First-principles data

At the DFT-r2SCAN level, Ti2Si3C5 (I-4m2) shows an electron effective mass of 0.45 m_0.
At the PET-OMAD-S+D3(BJ) (machine-learned potential) level, ordered CdSe0.5S0.5 (P-4m2) shows an enthalpy of mixing ΔH_mix from the F-43m end members CdS and CdSe of 4.638 meV atom⁻¹.
At the DFT-PBEsol level, LiRhTe2 (P-3m1) shows an elastic-constant Debye temperature T_D of 257.5 K.
According to MACE-MPA-0 (machine-learned potential), Cd2GeO4 (I-42m) has a G_H of 18.37 GPa, an aggregate Young's modulus Y (VRH) of 50.10 GPa, a single-crystal elastic constant C11 of 102.0 GPa, a single-crystal elastic constant C12 of 61.32 GPa, a single-crystal elastic constant C13 of 56.04 GPa and a single-crystal elastic constant C33 of 55.03 GPa.
At the DFT-PBEsol level, RuLaC2 (Amm2) (remark: without LO-TO splitting) shows a highest optical phonon frequency at Γ of 1261 cm-1.
At the DFT-PBEsol level, Ir2B (P63/mmc) shows a phonon-induced electrical resistivity parallel to the basal plane at 300 K of 9.379 μΩ·cm, a ρ_ph(300 K) along c of 18.24 μΩ·cm, a λ of 0.564 and a mean free path of electrons at 300 K of 5.889 nm.
At the DFT-r2SCAN level, ordered NaCd0.5Zn0.5P (P-6m2) shows a volume of 21.3 Å3/atom.
At the DFT-HSE06 level, ordered Cd0.2Mg0.4Zn0.4Se (R3m) shows an electron effective mass of 0.15 m_0.